| Compound | Space group | System | Method | Result |
|---|---|---|---|---|
| Cu2AgPt | P2/m, no. 10 | - | WC | N(E) within ~0.2 eV of EF 0.353 states/eV per atom; Fermi-surface average of vF 7.058 10⁵ m/s |
| CoCu2Ru2 | Immm, no. 71 | at the lattice parameters of Ru2Rh2Co | PET-OMat-S (machine-learned potential) | lowest optical phonon frequency at Γ (imaginary shown as negative) 96.81 1/cm |